Computed values

Q: What does harmonic transition-state theory on rev-vdW-DF2 give for the reaction Rh(CH2CHCH2)(CO)2* → Rh(CH2CHCH)(CO)2* + H* on Rh(211) precovered with 7.5 NH per nm² (1.07 nm² cell) (remark: this method missed its lab check on clean surfaces' barriers; the layer rearranges into a higher form than its reference, and a lower one may exist; may be too fast, as any rise to the separated fragments isn't counted)?
A: The decadic logarithm of the forward rate coefficient in s⁻¹ at 200 °C is 2.2, the decadic logarithm of the forward rate coefficient in s⁻¹ at 300 °C is 4.0, the decadic logarithm of the forward rate coefficient in s⁻¹ at 400 °C is 5.4 and the log10(sr) at 300 °C, with sr the reactive sticking coefficient without blocking by the layer is 0.0.